Computed values

Bi3GeSe6 (0001) (R3) | r2SCAN+rVV10 | E_surf: 0.2 J/m²